* amorphous ternary oxide containing gallium and zinc in a mole ratio of 2 to 1, O atom (neighbours Ga at 1.89 Å (which has 4 O), Ga at 1.92 Å (4 O), Ga at 1.94 Å (4 O); 2.19 Å from the defect) at an O vacancy (charge +2; the missing O was bonded to 3 Ga; nearest metals Ga at 1.7 Å, Ga at 1.9 Å, Ga at 2.5 Å, Ga at 3.3 Å and Zn at 3.3 Å), 1 eV broadening, energy scale calibrated to ZnO's measured peak: r2SCAN with a full core hole (remark: not checked against measurements; a learned potential made the glass; includes a lasting rearrangement of the glass) peak cross-section of the O K-edge absorption (1st of 2 peaks) 1.45 Mb, peak cross-section of the O K-edge absorption (2nd of 2 peaks) 0.62 Mb
* amorphous ternary oxide containing indium and gallium in a mole ratio of 1 to 2, O atom (of a hydroxyl; neighbours Ga at 1.95 Å (which has 5 O), Ga at 2.06 Å (5 O), In at 2.39 Å (6 O); H at 0.973 Å; 0.97 Å from the defect) at interstitial H (charge +1; as a hydroxyl; nearest metals Ga at 2.3 Å, Ga at 2.4 Å, In at 2.8 Å, Ga at 3.0 Å and Ga at 3.0 Å), 1 eV broadening, energy scale calibrated to ZnO's measured peak: LAK with a full core hole on r2SCAN geometries (remark: not checked against measurements; a learned potential made the glass) peak cross-section of the O K-edge absorption (1st of 2 peaks) 1.54 Mb, peak cross-section of the O K-edge absorption (2nd of 2 peaks) 0.73 Mb
* low-density non-crystalline InGaZnO4 (mass density 5.53 g/cm³), O atom (neighbours Ga at 1.81 Å (which has 4 O), Ga at 1.83 Å (4 O), In at 2.18 Å (6 O)), defect-free, quenched sample 5, 1 eV broadening, energy scale calibrated to ZnO's measured peak: r2SCAN with half a core hole (remark: not checked against measurements; a learned potential made the glass) peak cross-section of the O K-edge absorption (1st of 3 peaks) 0.75 Mb, peak cross-section of the O K-edge absorption (2nd of 3 peaks) 1.16 Mb, peak cross-section of the O K-edge absorption (3rd of 3 peaks) 0.45 Mb
* amorphous ternary oxide containing gallium and zinc in a mole ratio of 1 to 5, O atom (neighbours Zn at 1.88 Å (which has 4 O), Zn at 1.95 Å (4 O), Zn at 1.97 Å (4 O), Zn at 2.34 Å (5 O)), defect-free, quenched sample 2, 1 eV broadening, energy scale calibrated to ZnO's measured peak: LAK with a full core hole on r2SCAN geometries (remark: not checked against measurements; a learned potential made the glass) peak cross-section of the O K-edge absorption (1st of 2 peaks) 1.06 Mb, peak cross-section of the O K-edge absorption (2nd of 2 peaks) 0.42 Mb